crystal & space group & system & functional & elastic strain energy [meV atom⁻¹] & average in-plane stress (tensile positive) [GPa] \\
\hline
Sn$_5$SiGe$_6$ & P31m, #157 & under biaxial strain of +1% in the (0001) plane & r2SCAN & 2.452 & 1.321 \\